With PBE, we obtain for MoTiSiGe (space group P-6m2) ((4,4) superlattice) a mean atomic volume of 16 A^3/atom.
With r²SCAN, we obtain for a free-standing 2D crystal of ZrS2 (2L, parallel, top-layer S over bottom-layer Zr) an EA of 5.5 eV.
With PBE+D3(BJ), we obtain for a free-standing 2D crystal of SnS2 (bilayer, 0° twist, S atop S) a unit-cell edge length a of 3.654 angstrom, an average distance from each atom to its closest neighbor of 2.579 angstrom, a z_max − z_min of the atomic positions of 9.564 angstrom and a spacing d between monolayer centers in the bilayer of 6.595 angstrom.
Calculations on TiHfSi2C4 (space group P3m1) ((2,2) superlattice) with PBEsol yield a crystallographic density D_x of 5.574 g/cc, an average distance from each atom to its closest neighbor of 1.950 angstrom, a unit-cell edge length a of 3.231 angstrom, a c-axis length of 21.79 angstrom, a mean interatomic distance between titanium and its 4 nearest neighbouring atoms of 2.022 angstrom and a mean interatomic distance between hafnium and its 4 nearest neighbouring atoms of 2.119 angstrom.